Calculated properties

Formula; Case; Method; Remark; Result
a Si dangling bond (backed by three C) near the interface of nitrided SiO2 on the polar faces of 4H-SiC; 0.7 Å into the 4H-SiC from interface 1, the Si face, (0001), of 4H-SiC against nitrided SiO2, total charge 0, reaction: Si-H + H′2 → Si-H′ + HH′; HSE06 + transition-state theory with a kT/h prefactor; "one path at one site in one model; this method missed its lab check"; "base-10 logarithm of the zero-point-corrected forward rate in s⁻¹ at 125 °C -17.3; base-10 logarithm of the zero-point-corrected forward rate in s⁻¹ at 400 °C -4.7; log10(k_rev/s⁻¹) with zero-point energy correction at 125 °C -17.3; log10(k_rev/s⁻¹) with zero-point energy correction at 400 °C -4.8"
O_3≡Si• defect near the SiO₂/Si(001) interface (model 2); 2.6 Å into the amorphous SiO2 from interface 1, total charge 0, reaction: Si• + NH3 → Si-NH2 + H; HSE06 + transition-state theory with a kT/h prefactor; "one path at one site in one model; the released atom ends up bonded, not free; an end point may not be fully relaxed; a higher saddle may be missing; more than one step, with one saddle converged; not checked against measurements"; "base-10 logarithm of the zero-point-corrected forward rate in s⁻¹ at 125 °C 6.1; base-10 logarithm of the zero-point-corrected forward rate in s⁻¹ at 400 °C 9.1"